{"compound": "HfTa3C4", "space_group": "P4/mmm", "method": "DFT-PBEsol", "resistivity at 300 K [μΩ cm]": 19}
{"compound": "γ-TiAl", "space_group": "P4/mmm", "system": "at 5 GPa", "method": "DFT-r2SCAN", "resistivity at 300 K [μΩ cm]": 16, "measured": "TiAl (phase not stated) at ambient pressure: resistivity 48.5 μΩ cm (fused sample)"}
{"compound": "hexagonal WC", "space_group": "P-6m2", "system": "+2.4% uniaxial deformation along [0001], cell otherwise fixed", "method": "DFT-r2SCAN", "resistivity at 300 K [μΩ cm]": 14, "measured": "unstrained WC (δ-WC, hexagonal, P-6m2): resistivity 20 μΩ cm"}